Calculated properties

r²SCAN run on TiCoZn [No. 63] (remark: The state that began with all its spins parallel has lost its moments, and lies 3.9 meV per spin above this order in r2SCAN, which is far less than parallel spins do in the model. So its spins don't follow the model, and none of these values can be relied on) finished: mean spins by Hirshfeld partitioning (Co) = 0.72 μB
r²SCAN run on MgCrNi6 [P4/mmm] finished: mean spins by Hirshfeld partitioning (Cr) = 2.34 μB
r²SCAN run on NbVSn4 [No. 140] finished: mean spins by Hirshfeld partitioning (V) = 1.55 μB
r²SCAN run on Nb14FeIr [No. 123] finished: mean spins by Hirshfeld partitioning (Fe) = 2.18 μB
r²SCAN run on RbNiVS3 [No. 11] finished: mean spins by Hirshfeld partitioning (V) = 1.50 μB
r²SCAN run on Zr3Co2IrGa3 [No. 189] finished: mean spins by Hirshfeld partitioning (Co) = 0.98 μB
r²SCAN run on SrY12Co6 [No. 204] finished: mean spins by Hirshfeld partitioning (Co) = 0.79 μB
r²SCAN run on Nb6MnSn [Pm-3] finished: mean spins by Hirshfeld partitioning (Mn) = 3.27 μB
r²SCAN run on Sc6CrTe2 [No. 189] finished: mean spins by Hirshfeld partitioning (Cr) = 2.99 μB
r²SCAN run on CrNiRh6 [No. 123] finished: mean spins by Hirshfeld partitioning (Cr) = 2.63 μB
r²SCAN run on HfTi3Fe2 [No. 123] finished: mean spins by Hirshfeld partitioning (Fe) = 1.35 μB
r²SCAN run on Ni4CoPdSe8 [No. 216] finished: mean spins by Hirshfeld partitioning (Co) = 1.96 μB
r²SCAN run on Hf3Fe2Au [No. 123] finished: mean spins by Hirshfeld partitioning (Fe) = 1.42 μB
r²SCAN run on Ta3Co [Pm-3n] finished: mean spins by Hirshfeld partitioning (Co) = 0.95 μB
r²SCAN run on Sc4CoRh2 [No. 166] finished: mean spins by Hirshfeld partitioning (Co) = 1.07 μB
r²SCAN run on Ti2Mn [No. 63] (remark: The state that began with all its spins parallel has moments of quite other sizes, and lies 60 meV per spin above this order in r2SCAN, which is far more than in the model. So its spins don't follow the model, and none of these values can be relied on) finished: mean spins by Hirshfeld partitioning (Mn) = 0.71 μB
r²SCAN run on Sc3MgFe [No. 51] finished: mean spins by Hirshfeld partitioning (Fe) = 1.92 μB
r²SCAN run on CrRh2O6 [No. 162] finished: mean spins by Hirshfeld partitioning (Cr) = 2.16 μB
r²SCAN run on Ti6MnAl2 [No. 189] finished: mean spins by Hirshfeld partitioning (Mn) = 2.18 μB
r²SCAN run on Sc12MgCo6 [Im-3] finished: mean spins by Hirshfeld partitioning (Co) = 0.66 μB
r²SCAN run on Sc4Co2In5 [No. 10] finished: mean spins by Hirshfeld partitioning (Co) = 1.12 μB
r²SCAN run on Ti8V2Fe [C2/m] finished: mean spins by Hirshfeld partitioning (V) = 1.91 μB, mean spins by Hirshfeld partitioning (Fe) = 1.19 μB
r²SCAN run on Nb6FeCo [Pm-3] finished: mean spins by Hirshfeld partitioning (Co) = 1.33 μB, mean spins by Hirshfeld partitioning (Fe) = 2.39 μB
r²SCAN run on FeRuSi2 [No. 123] (remark: The state that began with all its spins parallel lies 14 meV per spin above this order in r2SCAN, which is far less than in the model. So its spins don't follow the model, and none of these values can be relied on) finished: mean spins by Hirshfeld partitioning (Fe) = 0.55 μB